Calculated properties

Within DFT-HSE06, Ba4Cu4Co2O4Se3S [Amm2, No. 38] (remark: doubtful: it includes the strain energy of another functional's geometry) is found to have an alloy formation enthalpy from the I4/mmm parent compounds Ba2Cu2CoO2S2 and Ba2Cu2CoO2Se2 of 11.49 meV/atom.